Calculations on the etch step *OH + *OH → *O + H2O(g) (H2O forming from OH and a neighbouring OH; once the site has reacted with 2 HBr) on bare wurtzite ZnO(10-10) (1.34 nm² cell) with r²SCAN+rVV10 (remark: charges from the smooth valence density) yield a Bader charge of the reacting H atom at the transition state of 0.64 e.
Calculations on the reaction N-H* + W(NtBu)2(NMe2)2 → N-W(NtBu)(NHtBu)(NMe2)2* (addition across a double bond) on β-Si3N4(0001) terminated with 6.0 NH2 and 6.0 NH groups per nm² (lateral cell size 1.50 nm²) with r²SCAN+rVV10 (remark: charges from the smooth valence density) yield a Bader charge of the reacting H atom at the transition state of 0.49 e and a Bader charge of the reacting W atom at the transition state of 2.50 e.
Calculations on the reaction O-H* + InMe3 → O-InMe2* + CH4 (first ligand exchange) on amorphous HfO2 with a surface OH density of 6.7 nm⁻² (lateral cell size 1.19 nm²) with r²SCAN+rVV10 (remark: one patch of a glass that a learned potential made; charges from the smooth valence density) yield a Bader charge of the reacting H atom at the transition state of 0.45 e, a Bader charge of the reacting In atom at the transition state of 1.34 e and a Bader charge of the reacting C atom at the transition state of -0.35 e.
With r²SCAN+rVV10, we obtain for the etch step *NH2 + *NH → *N + NH3(g) (NH3 forming from NH2 and a neighbouring NH; once the site has reacted with 3 HBr) on bare AlN(10-10) (0.93 nm² cell) (remark: charges from the smooth valence density) a Bader charge of the reacting H atom at the transition state of 0.42 e.